Computed values

Li3Ni5OF11 [P1]
functional: r2SCAN+U
Vzz(O): -6.58 ×10²¹ V/m²
(Vxx − Vyy)/Vzz at the O site: 0.48
magnitude of the O quadrupole coupling constant: 4.07 MHz
highest nuclear quadrupole resonance frequency of oxygen: 1.17 MHz

GaWNb14 [P4/mmm, no. 123]
functional: r²SCAN
Vzz(W): 3.06 ×10²¹ V/m²
(Vxx − Vyy)/Vzz at the W site: 0.00
Vzz(Ga): -0.29 ×10²¹ V/m²
(Vxx − Vyy)/Vzz at the Ga site: 0.00
magnitude of the Ga quadrupole coupling constant: 1.19 MHz
highest nuclear quadrupole resonance frequency of gallium: 0.596 MHz